DFT results

In<sub>14</sub>GaBi intermetallic (space group P4/mmm) was studied in r²SCAN, where its bare conduction-electron plasma energy E<sub>p</sub> equals 7.41 eV, its minimum unscreened ħω_p over polarizations equals 7.23 eV, its lowest plasmon energy equals 11.19 eV, its −ε<sub>1</sub>/ε<sub>2</sub> at 633 nm equals 1.9, its solar-weighted absorptance of an optically thick sample equals 11 % and its T<sub>vis</sub> of a 10 nm film equals 14 %.

Ti<sub>4</sub>GaAl<sub>5</sub> intermetallic (space group P4/m) was studied in r²SCAN, where its electric field gradient V<sub>zz</sub> at Ti equals -3.05 ×10²¹ V/m², its asymmetry parameter η of the Ti EFG tensor equals 0.69, its size of the Ti NMR quadrupolar coupling C<sub>Q</sub> equals 18.2 MHz, its highest Ti NQR frequency equals 3.70 MHz, its electric field gradient V<sub>zz</sub> at Ga equals -6.63 ×10²¹ V/m² and its asymmetry parameter η of the Ga EFG tensor equals 0.00.